Calculated properties

wurtzite Al<sub>0.67</sub>Sc<sub>0.33</sub>N containing 12.5 at.% lutetium relative to total cations, σ = 0, single SQS configuration, Al<sub>26</sub>Sc<sub>16</sub>Lu<sub>6</sub>N<sub>48</sub>
functional: LDA
remark: the same calculation in r2SCAN+rVV10 missed its lab check
high-frequency dielectric constant perpendicular to the c axis: 5.73
ε∞ (E ∥ c): 6.08

amorphous In-Ga oxide (In:Ga = 1:2), O atom (bonded to 2 In and 2 Ga; 3.40 Å from the defect) at an O vacancy holding one H (charge -1; as H on metal; the missing O was bonded to 1 In and 3 Ga; nearest metals In at 2.0 Å, Ga at 2.1 Å, Ga at 2.2 Å, Ga at 2.4 Å and Ga at 3.2 Å)
functional: HSE06 on r²SCAN geometries
remark: such values missed their lab check; a learned potential made the glass; metals trap two of the electrons, and in HSE06 such forms are almost never as stable as charge +1
¹⁷O QCC (C_Q): 4.13 MHz